Calculated properties

amorphous InGaZnO4, O atom (bonded to 3 In and 1 Zn; 3.04 Å from the defect) at an O vacancy holding two H (charge 0; as two H on metals; the missing O was bonded to 2 In and 1 Zn; nearest metals In at 2.0 Å, In at 2.4 Å, Zn at 3.2 Å, Ga at 3.3 Å and Ga at 3.6 Å) | LAK on r2SCAN geometries (remark: such values missed their lab check; a learned potential made the glass) | ¹⁷O quadrupolar coupling constant C_Q: -1.29 MHz